(V_O + H) complex near the SiO2/Si0.75Ge0.25(001) interface with Si0.75Ge0.25 coherently strained to Si, 0.3 Å deep in Si0.75Ge0.25, measured from interface 1
functional: DFT-HSE06
remark: one site in one model; not checked against measurements
passivation reaction energy relative to H2 molecules, with the Fermi level at Si0.75Ge0.25 midgap (negative if exothermic): 0.48 eV

complex of one oxygen vacancy and 2 hydrogen atoms near the interface of amorphous Al2O3 with the β-Ga2O3(-201) substrate, 3.3 Å into β-Ga2O3 from interface 1
functional: HISS
remark: one site in one model; includes a wider rearrangement of the stack; its depth differs with its charge; not checked against measurements
passivation reaction energy (negative if exothermic) exchanging atoms with H2 molecules (Fermi level at mid-gap of β-Ga2O3): -1.49 eV